LiCdAlS3 (space group Cm, monoclinic); TASK; hole mass (harmonic mean over directions): 1.229 m_e
cubic HfV2, keeping the TaV2 lattice; PBEsol; density of states within about 0.2 eV of the Fermi level: 1.745 states/eV per atom